AlInO3(100) surface in C2/m, #12, 12.6 Å thick film | PBE0@PBE | VBM depth below vacuum 8.22 eV
SnSi2C3 in Imm2, N substituting for C (4-fold site), 1 in 15 | SevenNet-l3i5+D3(BJ) (machine-learned potential) | ΔE_sub -1.85 eV